Simulation summary

CuPF6 in Fm-3m by optB88-vdW (remark: without LO-TO splitting) → top optical phonon 726 cm⁻¹
BaCu2GeSe4 in I222, -1.5% biaxial strain in the (001) plane by r2SCAN (remark: without LO-TO splitting) → top optical phonon 283 cm⁻¹
InGaNAs in R3m, -3% biaxial strain in the (0001) plane, other dimensions held by r2SCAN (remark: without LO-TO splitting) → top optical phonon 593 cm⁻¹
KNaZrCl6 in I-4, No. 82 by PBEsol → energy of formation -1.9 eV per atom